First-principles data

| Formula | Space group | Theory | ⟨q_Bader⟩(La) [e] | ⟨q_Bader⟩(Mg) [e] | ⟨q_Bader⟩(Zn) [e] |
|---|---|---|---|---|---|
| Zn5MgLa | Pnma, no. 62 | DFT-r2SCAN | 1.32 | 1.50 | -0.56 |